* InGaSb2 in P3m1, (11-20) surface, 4.5 Å film: GGA-PBE calculated band gap E_g 1.34 eV [experiment: bulk Ga0.5In0.5Sb (alloy, F-43m): band gap = 0.43 eV]
* AsIn4P2Sb in Cm, no. 8: PET-OMAD-S (machine-learned potential) ΔH_f -0.15 eV atom⁻¹
* In2MgSn in Cmmm, no. 65: GGA-PBEsol ω_max(Γ) of the simulation cell 178.7 1/cm
* TiSiO4 in Pmn21, (100) surface, 4.2 Å film: GGA-PBE E_vac − E_VBM 6.61 eV